First-principles data

Compound, System, Functional, Remark, (+1/-1) charge transition level above the VBM of amorphous Hf₀.₅Zr₀.₅O₂ [eV]
interstitial H near the interface of amorphous Hf0.5Zr0.5O2 on amorphous SiO2, "1.3 Å into the amorphous SiO2 from interface 1, bonded to 1 O at charge +1, bonded to 1 Si at charge -1", TASK, one site in one model; its depth differs with its charge; the same calculation in HSE06 missed its lab check, 3.24